Calculated properties

rVV10 gives the CeAu4Zn2 (100) surface in I4/mmm (10.4 Å thin film) an electronic density of states near the Fermi level (within about 0.2 eV) of 0.904 states/eV per atom, a DOS spin polarization near EF of 66.62 % and a maximum site-projected spin moment of 0.971 μ_B. HSE12s gives Pb2TiNbO6 in P4/mmm an electronic density of states near the Fermi level (within about 0.4 eV) of 0.229 states/eV per atom. DFT-LDA gives a Ge_Al center in InAlTe3 in R3m (1 out of 7) an electronic density of states near the Fermi level (within about 0.4 eV) of 0.333 states/eV per atom. r2SCAN meta-GGA gives a Va_Fe (q = 0) center (site 1 of 3) in Fe5Pt6Ni in Cmmm (36 atoms/cell) a mean radial displacement of the defect's first coordination shell (positive outward) of -0.028 angstrom and a maximum host-atom displacement of 0.122 angstrom. DFT-LDA predicts that the BaNi2Ge (10-10) surface in P63/mmc (3.6 Å thin film) (remark: doubtful) has an electronic density of states near the Fermi level (within about 0.2 eV) of 1.254 states/eV per atom. r2SCAN meta-GGA predicts that a Va_As (q = 0) center in La6Sb3As2Te in C2/m (relative to the pure elements, supercell of 36 atoms) has an E_form of 4.30 eV. N12 predicts that a Va_Sr (q = 0) center (10-fold site) in Sr3Cr2O8 in C2 (26 atoms/cell) has a total spin moment per cell of 2 μ_B and a maximum site-projected spin moment of 0.899 μ_B. DFT (PBEsol) predicts that a C_O center in zircon gadolinium vanadate (1 out of 24) has an a-axis lattice constant of 7.208 angstrom, a unit-cell parameter c of 6.326 angstrom, an average distance from the dopant site to its nearest neighbor of 1.867 angstrom and a volumetric strain based on volume per atom of 1.106 %. DD-r2SCANH predicts that a Va_S (q = 0) center (next to 2 Pb, 3 Rb and 1 Th) in Rb2ThPbS4 in P2/m (32 atoms/cell) has a calculated gap between the highest occupied and lowest unoccupied levels of 1.582 eV. r2SCAN meta-GGA gives NbAgIn2 in P4/mmm an a-axis lattice constant of 4.373 angstrom and a unit-cell parameter c of 4.046 angstrom. r2SCAN meta-GGA predicts that Cd3PbSnSe2Te3 in C2 has an average bond length from Pb to its 6 closest atoms of 3.159 angstrom and an average bond length from Cd to its 6 closest atoms of 3.012 angstrom. r2SCAN meta-GGA predicts that the Pt2AuZn6 (100) surface in C2/m (8.1 Å thin film) has a workfunction of 4.45 eV.